First-principles data

Formula; Symmetry; System; Theory; Remark; Result
Aurivillius-phase strontium bismuth tantalate; Cmc21; Nb atom occupying a Bi lattice site (Nb(Bi)); HSE06; this charge state isn't settled; "nearest-neighbour Nb–O distance, charge state +2 1.79 Å; Nb off-site displacement, q = +2 0.51 Å"
PZT 50/50 (Pb2ZrTiO6); R3m; Nb atom occupying a Ti lattice site (Nb(Ti)); DD-RSH-CAM; this charge state isn't settled; "nearest-neighbour Nb–O distance, charge state +1 1.90 Å; Nb off-site displacement, q = +1 0.03 Å; nearest-neighbour Nb–O distance, charge state 0 1.90 Å; Nb off-site displacement, q = 0 0.03 Å"